Calculations on an SnS-type monolayer of SnTe (relaxed from a polar start) with r2SCAN+rVV10 (remark: not checked against measurements) yield an armchair lattice parameter a$_{ac}$ of 4.605 Å, a length of the zigzag lattice vector of 4.501 Å, a geometric thickness (between the outermost planes of atomic centers) of 3.04 Å, a polar cation displacement along the armchair direction of 0.221 Å, an in-plane electric polarisation (P_2D) of 224 pC/m and an effective charge from the dipole moment per metal atom divided by its polar displacement of 6.6 e. Calculations on 2D SnS (monolayer, SnS prototype) (ε$_{xx}$ = ε$_{yy}$ = -2%, geometry optimized from a polar structure) with r2SCAN+rVV10 (remark: not checked against measurements) yield an armchair lattice parameter a$_{ac}$ of 4.249 Å, a length of the zigzag lattice vector of 3.885 Å, a geometric thickness (between the outermost planes of atomic centers) of 3.05 Å, a polar cation displacement along the armchair direction of 0.369 Å, an in-plane electric polarisation (P_2D) of 322 pC/m and an effective charge from the dipole moment per metal atom divided by its polar displacement of 4.5 e.